## MoCo5RhGa in Pmmm
PBEsol+SOC results
remark: doubtful: it includes the strain energy of another functional's geometry
energy of mixing ΔE_mix (reference states: MoRh6Ga and MoCo6Ga, both in space group P4/mmm): 40.60 meV/atom